{"formula": "Y-Rh-Sn compound Y5Rh4Sn", "sg": "P4/mmm", "xc": "r2SCAN meta-GGA", "resistivity times mean free path along worst axis [×10⁻¹⁶ Ω m²]": 28.1}
{"formula": "Ta4Nb2In3C3 (tantalum niobium indium carbide)", "sg": "C2/c", "xc": "r2SCAN meta-GGA", "resistivity times mean free path along worst axis [×10⁻¹⁶ Ω m²]": 28.4}
{"formula": "La-Pd-Ga compound LaPdGa2", "sg": "R-3m", "xc": "r2SCAN meta-GGA", "resistivity times mean free path along worst axis [×10⁻¹⁶ Ω m²]": 37.3}
{"formula": "Sc3Ni2PdGa3", "sg": "P-62m", "xc": "r2SCAN meta-GGA", "resistivity times mean free path along worst axis [×10⁻¹⁶ Ω m²]": 27.8}
{"formula": "Cu2Cr3TiS8 (copper chromium titanium sulfide)", "sg": "R-3m", "xc": "r2SCAN meta-GGA", "resistivity times mean free path along worst axis [×10⁻¹⁶ Ω m²]": 52.1, "spin polarisation of current [%]": 50}
{"formula": "Rb2AcF6 (rubidium actinium fluoride)", "sg": "Immm", "xc": "r2SCAN meta-GGA", "resistivity times mean free path along worst axis [×10⁻¹⁶ Ω m²]": 220, "spin polarisation of current [%]": -100}
{"formula": "Sc5Sb4Se", "sg": "Immm", "xc": "r2SCAN meta-GGA", "resistivity times mean free path along worst axis [×10⁻¹⁶ Ω m²]": 37.5}
{"formula": "BaAg2Bi2", "sg": "P4/nmm", "xc": "r2SCAN+rVV10", "resistivity times mean free path along worst axis [×10⁻¹⁶ Ω m²]": 111}
{"formula": "NbV5Ir2", "sg": "P-4m2", "xc": "r2SCAN meta-GGA", "resistivity times mean free path along worst axis [×10⁻¹⁶ Ω m²]": 13.9}
{"formula": "Sr2Zn3Ga4Ge", "sg": "P-4m2", "xc": "r2SCAN meta-GGA", "resistivity times mean free path along worst axis [×10⁻¹⁶ Ω m²]": 37.1}
{"formula": "WCoP (tungsten cobalt phosphide)", "sg": "P-62m", "xc": "r2SCAN meta-GGA", "resistivity times mean free path along worst axis [×10⁻¹⁶ Ω m²]": 19.9}
{"formula": "Mn-Pt-Zn compound MnPt2Zn2", "sg": "Cmmm", "xc": "r2SCAN meta-GGA", "resistivity times mean free path along worst axis [×10⁻¹⁶ Ω m²]": 37.5}